Relaxed structures from a DFT study of the aqueous half-reaction [GeCl(OH)4]⁻ + 2 H⁺ + 2 e⁻ ⇌ [GeCl(OH)2]⁻ + 2 H2O

They can include metastable forms and fragments. Learned potentials proposed many of the starting structures.

A dissolved species (1 Cl, 1 Ge, 2 H and 2 O atoms, charge -1, singlet), relaxed in B3LYP-D4 in a continuum of water:
6
pbc="F F F"
Ge -0.573 0.284 0.49
Cl -0.861 1.185 -1.816
O -0.247 -1.5 -0.019
O 1.29 0.548 0.591
H 1.479 1.453 0.885
H -1.088 -1.969 -0.131

A dissolved species (1 Cl, 1 Ge, 2 H and 2 O atoms, charge -1, singlet), relaxed in B3LYP-D4 in a continuum of water:
6
pbc="F F F"
Ge 0.158 0.769 -0.651
Cl 1.574 -1.171 -1.277
O 0.265 0.475 1.215
O -1.492 -0.118 -0.772
H -1.596 -0.796 -0.084
H 1.091 0.841 1.569

A dissolved species (1 Cl, 1 Ge, 2 H and 2 O atoms, charge -1, singlet), relaxed in B3LYP-D4 in a continuum of water:
6
pbc="F F F"
Ge -0.567 -0.083 -1.046
Cl 0.887 -2.023 -0.629
O -1.406 -0.137 0.643
O 0.751 1.2 -0.622
H -0.781 -0.047 1.382
H 1.116 1.089 0.272

A dissolved species with 12 outer waters (1 Cl, 1 Ge, 26 H and 14 O atoms, charge -1, singlet), relaxed in B3LYP-D4 in a continuum of water:
42
pbc="F F F"
Ge 0.248 1.083 -0.941
Cl 2.315 0.02 -1.896
O 0.585 0.544 0.846
O -0.88 -0.379 -1.297
H -0.553 -1.278 -1.048
H 1.258 1.127 1.278
O -0.041 -2.943 -0.627
H 0.368 -2.707 0.246
H -0.814 -3.484 -0.406
O 1.129 -1.962 1.61
H 0.927 -1.025 1.333
H 0.63 -2.079 2.451
O 3.649 -1.682 0.541
H 3.306 -1.232 -0.257
H 2.831 -1.905 1.042
O -1.539 0.281 2.487
H -1.65 1.092 3.005
H -0.75 0.447 1.899
O -1.817 -0.194 -3.845
H -2.35 0.632 -3.81
H -1.508 -0.32 -2.912
O 0.746 0.237 -4.818
H -0.185 0.108 -4.514
H 1.273 0.153 -4.002
O 4.703 0.449 1.889
H 4.356 -0.36 1.43
H 5.027 0.133 2.746
O -0.587 -1.949 3.81
H -0.98 -1.119 3.444
H -0.182 -1.686 4.65
O -3.13 0.116 0.16
H -2.36 -0.149 -0.405
H -2.729 0.184 1.054
O -3.266 2.184 -3.617
H -4.197 2.105 -3.871
H -3.281 2.354 -2.641
O 2.524 2.095 2.053
H 2.323 2.245 2.989
H 3.328 1.515 2.052
O -3.205 2.631 -0.904
H -2.316 2.98 -0.731
H -3.208 1.737 -0.472
